First-principles data

* CaMgP2Se6 (R3, no. 146), 2D sheet, 2 monolayers: r²SCAN+D3(BJ) directionally averaged hole effective mass (harmonic mean) 0.820 mₑ
* PH4I (P4/nmm), sheet, 2 layers: DFT (LDA) VBM depth below vacuum 6.78 eV